Crystal	Symmetry	Case	Method	Remark	Result	experiment
Cd₃(BO₃)₂ (cadmium orthoborate)	P1̄	(011) facet	r2SCAN meta-GGA	-	valence band maximum below the vacuum level 6.17 eV	-
Mg₃RhSn	Cmcm	(131) facet	GGA-PBEsol	-	γ_surf 1.03 J m⁻²	-
rock-salt scandium monobismuthide	-	temperature: 1200	PET-MAD, by classical dynamics at 300 K	-	linear thermal expansion coefficient at 300 K from molecular dynamics with a universal interatomic potential 13.2 ×10⁻⁶ K⁻¹	-
NiMn2Se4	Fd-3m	-	r2SCAN meta-GGA	-	modulus of rigidity 27 GPa; modulus of elasticity 72 GPa	-
LaHg₂	P6/mmm	-	r2SCAN+D4	-	modulus of rigidity 26 GPa; modulus of elasticity 68 GPa	-
SrGa₂O₄ (strontium gallate)	P2₁/c	-	r2SCAN meta-GGA	-	mass density 4.81 g/cm³; energy relative to competing phases -17 meV/atom; cohesive energy of the solid 5.15 eV atom⁻¹	-
CuGa₅O₈	F4̄3m	(111) facet	r2SCAN+rVV10	-	γ_surf 1.26 J m⁻²	-
Mg₄Hg₁₁CrSe₁₆	I4̄2m	-	HSE06 hybrid DFT	-	theoretical energy band gap 0.71 eV	-
InS	I4/mmm	-	HSEsol	-	theoretical energy band gap 0.59 eV	InS (orthorhombic, Pnnm): band gap = 1.9 eV
Pb2HfZrO6	R3	(01-12) surface, another cut	r2SCAN meta-GGA	may be polar	γ_surf 1.14 J m⁻²	-
Ca₃Al₂O₆ (C3A)	P1	-	HSE06 hybrid DFT	-	ΔE_f -3.06 eV atom⁻¹	Ca3Al2O6 (Pa-3): formation enthalpy = -3561 kJ/mol, or -3.355 eV/atom (298 K)
PtAg₂Se	Cmcm	-	r2SCAN meta-GGA	-	mass density 10.82 g/cm³; energy relative to competing phases 98 meV/atom; cohesive energy of the solid 3.59 eV atom⁻¹; electronic density of states at the Fermi level N(E_F) 0.14 per eV per atom	-